Within DFT-PBEsol, gallium aluminum nitride (Ga₅AlN₆) [Cmmm, no. 65] (biaxial ε∥ = +1%, (001) plane) (remark: doubtful) is found to have a static dielectric constant of 53.6.
Within MACE-MPA-0 (machine-learned potential), N3 Nb1 Si1 Zr1 [P3m1, no. 156] is found to have a bulk modulus of 279 GPa.
ZrNiCuAl [F-43m] (+1.5% biaxial strain in the (001) plane) was studied in DFT-HSE06, where its calculated band gap equals 0.00 eV.
Within r2SCAN+D3(BJ), ordered Hf₀.₅Ti₀.₅S₂ [P3̄m1, no. 164] (biaxial ε∥ = +1.2%, (0001) plane) is found to have a strain normal to the (0001) plane of -0.531 %.